r2SCAN+rVV10 predicts that Ni$_{\mathrm{Cu}}$ (site 2 of 2) in Cu$_{3}$Zn (I4/mmm) (1 of 24 replaced) has a density of states within about 0.4 eV of the Fermi level of 0.282 states/eV per atom.

PBEsol predicts that W$_{\mathrm{As}}$ in Cu$_{3}$AsS$_{4}$ (P$\bar{4}$3m) (1 of 4 replaced) has a density of states within about 0.4 eV of the Fermi level of 0.290 states/eV per atom.

HISS gives Bi substituting for Se (site 4 of 4) in SnPtSe4 (P-3m1) (1 in 24) a density of states within about 0.4 eV of the Fermi level of 0.172 states/eV per atom.

HSE06 gives Ti$_{6}$NiAg$_{3}$Al$_{2}$ (I4mm) a density of states within about 0.4 eV of the Fermi level of 0.809 states/eV per atom.

HISS predicts that Ag$_{\mathrm{Au}}^{0}$ (next to 6 Ba and 1 Pd) in Ba$_{6}$PdAu$_{2}$Ag (R3) (supercell of 30 atoms) has a density of states within about 0.4 eV of the Fermi level of 0.589 states/eV per atom.

r²SCAN predicts that O substituting for N (next to 4 Hf and 2 W) in HfW3N2 (P4mm) (1 in 8) has a density of states within about 0.4 eV of the Fermi level of 0.304 states/eV per atom.

LDA gives Ba$_{3}$SnN (Pm$\bar{3}$m) a density of states within about 0.4 eV of the Fermi level of 1.145 states/eV per atom.

r²SCAN gives a neutral Ir-on-V antisite (site 2 of 2) in V2Ru3Ir3 (P-6m2) (24-atom cell) a density of states within about 0.4 eV of the Fermi level of 0.759 states/eV per atom.

r²SCAN gives Pd$_{\mathrm{Ni}}$ in CoFeNiO$_{4}$ (Imma) (1 of 4 replaced) a density of states within about 0.4 eV of the Fermi level of 0.165 states/eV per atom, a spin polarisation near the Fermi level of -83.22 % and a largest spin moment on one atom of 3.757 μB.

HSE06 predicts that In$_{\mathrm{i}}^{0}$ in Ti$_{5}$In$_{3}$ (Cmmm) (supercell of 32 atoms) has a density of states within about 0.4 eV of the Fermi level of 0.730 states/eV per atom.

r²SCAN predicts that Re$_{\mathrm{Si}}$ (site 2 of 2) in Fe2P-type palladium silicide (Re doping level: 5.56%) has a density of states within about 0.4 eV of the Fermi level of 0.250 states/eV per atom.

LDA predicts that Fe$_{3}$Pt$_{2}$Pd$_{2}$Ni$_{3}$ (P4mm) has a density of states within about 0.4 eV of the Fermi level of 1.179 states/eV per atom, a spin polarisation near the Fermi level of -37.48 % and a largest spin moment on one atom of 2.809 μB.